DFT results

r2SCAN on HSE06 geometries predicts that a phosphorus-site vacancy paired with magnesium replacing gallium in zinc blende GaP [F-43m] (charge +1, spin 1/2, about C3v symmetry, nucleus: P with 3 Ga at 2.32 to 2.35 Å and 1 Mg at 2.46 Å, 4.65 Å from the atom with the most spin, mean of 3 alike) (remark: this charge is never the stable one; the isotropic part lacks core polarization) has an isotropic hfcc a(³¹P) of 8.21 MHz and a ³¹P anisotropic hyperfine coupling constant b (A∥ = a + 2b) of 4.71 MHz.